Simulation summary

PBE+D3 run on 4H-zinc sulfide (space group P6₃mc, hexagonal), started as P63mc (form 1) finished: calculated minimum direct energy gap = 2.202 eV [lab value: band gap = 3.85 eV (4H)]
PBEsol run on TaVNbCN2 (space group Amm2), -1.5% biaxial strain in the (010) plane finished: density of states N(E) averaged over approximately EF ± 0.4 eV = 0.318 states/eV per atom, energy relative to the unstrained structure = 9.268 meV/atom, mean biaxial stress (tension positive) = -9.142 GPa
GW (G0W0 from PBEsol) run on trigonal ordered Sn₀.₅Si₀.₅C (space group P3m1, trigonal) finished: calculated VBM–CBM gap = 2.34 eV
LDA run on cubic AlCo₂Mo (space group Fm3̄m, cubic) finished: density of states N(E) averaged over approximately EF ± 0.2 eV = 1.140 states/eV per atom, average Fermi velocity = 2.089 10⁵ m/s, degree of spin polarisation around EF = -33.68 %, elastic tensor component C11 = 241.3 GPa, elastic tensor component C12 = 244.3 GPa, elastic tensor component C44 = 121.2 GPa
rVV10 run on orthorhombic ordered InCl₀.₅I₀.₅ (space group Amm2, orthorhombic), +2.4% biaxial strain in the (001) plane finished: hole effective mass (harmonic mean over directions) = 0.364 m_e, energy relative to the unstrained structure = 4.300 meV/atom, mean biaxial stress (tension positive) = 0.812 GPa
LAK run on tetragonal AlSc₂YN₄ (space group I4/mmm, tetragonal), +1% uniaxial strain along [100] finished: calculated VBM–CBM gap = 0.95 eV
GW (G0W0 from PBE) run on B3 zinc oxide finished: calculated minimum direct energy gap = 1.740 eV [lab value: band gap = 3.27 eV (zinc blende)]
PBE run on orthorhombic Fe₂Er₅B₇ (space group Cmmm, orthorhombic) finished: a = 7.898 Å, lattice parameter b = 14.13 Å, c = 3.780 Å
HSE06@PBE run on Mo₂WS₆, two-dimensional (2D) nanosheet, +2.4% biaxial strain in its plane finished: electron affinity = 4.01 eV
PBEsol run on tetragonal CrZrN₂ (space group P4/mmm, tetragonal), +0.75% biaxial strain in the (001) plane finished: average volume per atom = 10.6 Å³ per atom
PBEsol run on olivine CdLiPO₄ finished: a = 10.76 Å, lattice parameter b = 6.288 Å, c = 4.791 Å, theoretical density = 4.390 g/cm^3, mean nearest-neighbour distance = 1.726 Å, shortest bond length from O to its first coordination sphere = 1.533 Å
PBE+D3(BJ) run on monoclinic ordered Sn₀.₅Ge₀.₅S₀.₂₅Se₁.₇₅ (space group Cm, monoclinic), +3% uniaxial strain along [001], other dimensions held finished: energy relative to the unstrained structure = 6.996 meV/atom, uniaxial tensile stress (negative in compression) = 3.190 GPa